CaZn2P2 (P-3m1), under uniaxial strain of -1% in the [0001] direction by DFT (r2SCAN) -> theoretical smallest direct gap 1.377 eV